DFT results

Task: estimate the PET-OMat-S (machine-learned potential) result for LiNaNbO$_2$ (#8).
Answer: elastic Debye temperature θ$_D$ 418.3 K